First-principles data

crystal, symmetry, case, theory, remark, result
cubic BP, #216, "gallium on the phosphorus sublattice at the B-core 30° Shockley partial dislocation, Burgers vector 1/6⟨112⟩, line along ⟨110⟩, glide plane (111), core structure: glide set, with its core atoms paired along the line, one defect per 12.8 Å of line", r²SCAN, -, "shortest bond length of Ga at the dislocation core in the 0 charge state 2.07 Å; net atomic charge of Ga at the dislocation core from Löwdin population analysis, charge state 0 0.34 e; core-centre distance of the minimum-energy site, charge 0 1.7 Å; Voronoi excess volume, before segregation, of its most favourable core site at charge 0 11.2 %"
an extra Ga atom in amorphous Al3O3N, -, "charge 0, mean over cells' lowest sites", r²SCAN, this method missed its lab check; a learned potential made the glass; charge or spin leaves the guest in some cells, nearest-neighbour distance from Ga 2.02 Å